Computed values

With PET-OMAD-S (machine-learned potential), we obtain for InAl3As2Sb2 (Pm) a bulk modulus B of 55 GPa.